| Crystal | Case | Method | Remark | Result |
|---|---|---|---|---|
| elementary step N2H4* → NH2NH* + H* on CO-covered Rh(111) with 9.9 preadsorbed CO per nm² | surface cell area 1.01 nm² | r2SCAN+rVV10//rev-vdW-DF2 | the same calculation in rev-vdW-DF2 missed its lab check on clean surfaces' barriers; the slab's lower magnetic state isn't used | activation energy from the adsorbed reactant 1.54 eV; reverse reaction barrier with respect to separately adsorbed products 1.24 eV; ΔEa,app (covered − clean), with gas-phase reference states 0.02 eV |
| decomposition of surface-bound (CH3)2NNH2 to surface-bound CH3N(CH2)NH2 and H on Mo(110) with 8.0 coadsorbed Cl atoms per nm² | cell cross-section 1.12 nm^2 | optB88-vdW//rev-vdW-DF2 | the same calculation in rev-vdW-DF2 missed its lab check on clean surfaces' barriers; the layer rearranges into a higher form than its reference, and a lower one may exist; the barrier may be too high, as the path starts above the reactants' lowest state | activation energy from the adsorbed reactant 1.12 eV |